First-principles data

* HgSnAs2 (I-42d), (100) slab: DFT (r2SCAN) (remark: perhaps lowered by a distortion) surface energy 0.44 J/m^2
* NaYZn2Te4 (P-3m1), (01-14) slab: r²SCAN+rVV10 surface energy 0.45 J/m^2
* Ba2CaWO6 (I4/m), (100) slab: r²SCAN+U surface energy 1.07 J/m^2
* CoNiPt (Imm2), (013) slab: DFT (r2SCAN) surface energy 1.94 J/m^2
* Be3V2O8 (R3), (10-10) slab: DFT (r2SCAN) surface energy 0.91 J/m^2
* Mn3Ni2Zn (C2/m), (20-1) slab: DFT (r2SCAN) surface energy 1.89 J/m^2
* Ca2AuIn8 (P4/mmm), (100) slab: DFT (r2SCAN) surface energy 0.59 J/m^2
* AgScSe2 (P3m1), (11-20) slab: DFT (r2SCAN) surface energy 0.51 J/m^2
* V3ON (R-3), (11-26) surface: DFT (r2SCAN) surface energy 1.79 J/m^2
* Sr2AgCd2V3O12 (I41/acd), (100) slab: DFT (r2SCAN) surface energy 0.91 J/m^2
* Cs2Si2Te5 (P213), (111) slab: r²SCAN+rVV10 surface energy 0.18 J/m^2
* Ti2Be3Ge (P63/mmc), (20-21) surface: DFT (r2SCAN) surface energy 2.15 J/m^2
* Mg6In2N (P4/mmm), (201) slab: DFT (r2SCAN) surface energy 0.88 J/m^2
* Pd4ZnAl3 (I4/mmm), (100) slab: DFT (r2SCAN) surface energy 1.36 J/m^2
* CsTl3Sn4TeS5 (P21), (20-1) slab: r²SCAN+rVV10 surface energy 0.32 J/m^2
* HfZr5N8 (P21/m), (30-2) surface: DFT (r2SCAN) (remark: may be polar) surface energy 1.89 J/m^2
* Cs2Zn3Te4 (Ibam), (112) slab: DFT (r2SCAN) surface energy 0.23 J/m^2
* patronite VS4, (031) slab: DFT (r2SCAN) surface energy 0.05 J/m^2
* MgRhIn (P-62m), (30-32) slab: DFT (r2SCAN) surface energy 1.06 J/m^2
* α-MgAgSb, (112) slab: r²SCAN+rVV10 (remark: may be polar) surface energy 0.81 J/m^2
* LiLa2Mg16 (R3m), (01-12) slab: DFT (r2SCAN) surface energy 0.87 J/m^2
* Cd2ZnAlSi2As5S (P1), (1-10) slab: DFT (r2SCAN) surface energy 0.55 J/m^2
* Tl2SmCl5 (Pnma), (110) surface: r²SCAN+rVV10 surface energy 0.32 J/m^2
* Fe2HfGe (Fm-3m), (111) slab, NSP calculation: r²SCAN+rVV10 (remark: may be polar) surface energy 3.65 J/m^2